Simulation summary

fully strained Si0.5Ge0.5 on Si(001), Ge atom (bonded to 1 Si at 2.42 Å and 2 Ge at 2.45 to 2.60 Å; 2.0 Å from the defect's centre; 4.9 Å into the Si0.5Ge0.5 from the interface) at a Si vacancy (charge 0; 3.5 Å into the Si0.5Ge0.5 from the interface) in a stack by HSE06 ΔSCF (remark: atoms' shifts narrowly missed their lab check; one small model of the interface) => Ge 2p core-level shift relative to the mean binding energy inside defect-free Si0.5Ge0.5 -0.01 eV
HfO2-on-germanium system with (001) substrate orientation, Ge atom (bonded to 3 Ge at 2.51 to 2.61 Å; 0.0 Å from the defect's centre; 0.2 Å into the Ge from the interface) at a Ge dangling bond (backed by three Ge) (charge -1; 0.2 Å into the Ge from the interface) in a stack by HSE06 ΔSCF (remark: atoms' shifts narrowly missed their lab check; one small model of the interface) => germanium 2p core-electron binding energy relative to its average inside the Ge with the defect absent -0.92 eV
hexagonal La2O3 in P-3m1, Ge_La-Ge_La pair, charge 0, atom: Ge with 4 O at 1.76 to 1.82 Å, part of the defect by PBEsol ΔSCF on r2SCAN geometries (remark: such values missed their lab check) => ΔE_B(Ge 2p) relative to Ge_La (q = +1) -0.20 eV
monoclinic ZrO2, Ge_Zr-Sc_Zr pair, charge -1, atom: Ge with 6 O at 1.86 to 2.23 Å, part of the defect by r2SCAN ΔSCF (remark: such values missed their lab check) => ΔE_B(Ge 2p) relative to Ge_Zr (q = 0) -0.15 eV, initial-state contribution to the Ge 2p core-level shift relative to substitutional Ge on the Zr site in charge state 0 -0.16 eV, core-hole screening contribution to the Ge 2p binding-energy shift with respect to substitutional Ge_Zr with charge 0 0.01 eV
α-Al2O3, Ge_Al-Y_Al pair, charge +1, atom: Ge with 6 O at 1.87 to 1.94 Å, part of the defect by PBEsol ΔSCF on r2SCAN geometries (remark: such values missed their lab check) => ΔE_B(Ge 2p) relative to Ge_Al (q = +1) -0.18 eV
wurtzite GaN in P6_3mc, Ca_Ga-Ge_Ga pair, charge 0, atom: Ge with 4 N at 1.83 to 1.91 Å, part of the defect by PBEsol ΔSCF on r2SCAN geometries (remark: such values missed their lab check) => ΔE_B(Ge 2p) relative to Ge_Ga (q = +1) -0.53 eV
diamond-cubic Ge, B_Ge-S_Ge pair, at the measured lattice, charge +1, atom: Ge with 1 S at 2.43 Å and 3 Ge at 2.45 to 2.47 Å, 2.4 Å from the defect by r2SCAN ΔSCF (remark: such values missed their lab check; one k-point can split like atoms by about 0.3 eV; less sure, as charge may have moved towards the hole) => Ge 2p binding energy shift with respect to the pristine bulk 0.80 eV, final-state term of the Ge 2p CLS (referenced to the defect-free bulk) 0.05 eV